crystal & system & theory & remark & result \\
\hline
unsupported 8-cation-layer (110) slab cleaved from ferroelectric o-HfO$_2$ (Pca21) & polar axis along c, 1 H$_2$O adsorbed on each surface per 36 Å² cell & r2SCAN+rVV10 & not checked against measurements & mean bond length of O bound to 3 cations (at the surface) 2.09 Å; mean Bader charge of O bound to 3 cations (at the surface) -1.30 e; mean bond length of OH bound to 1 cation (at the surface) 2.00 Å; mean Bader charge of OH bound to 1 cation (at the surface) -0.68 e; mean bond length of OH bound to 2 cations (at the surface) 2.18 Å; mean Bader charge of OH bound to 2 cations (at the surface) -0.69 e \\
unsupported (111) nanosheet comprising 3 cationic layers of m-ZrO$_2$ (P21/c) & 4 O replaced by 2 F apiece on each surface per 49 Å² cell & r2SCAN+rVV10 & not checked against measurements & mean bond length of O bound to 3 cations (at the surface) 2.10 Å; mean Bader charge of O bound to 3 cations (at the surface) -1.29 e; mean bond length of O bound to 4 cations (at the surface) 2.23 Å; mean Bader charge of O bound to 4 cations (at the surface) -1.35 e \\